Computed values

compound & symmetry & case & theory & lattice constant a [angstrom] & cell parameter along the c axis [angstrom] & average distance from the impurity site to the 3 nearest atoms [angstrom] & volume change per atom [%] \\
\hline
trigonal Al$_2$MoNb$_3$C$_2$ & P3m1, trigonal & vanadium-for-Nb substitution (site 1 of 3), 1/12 substitution & r²SCAN & 3.078 & 13.71 & 2.060 & -1.126 \\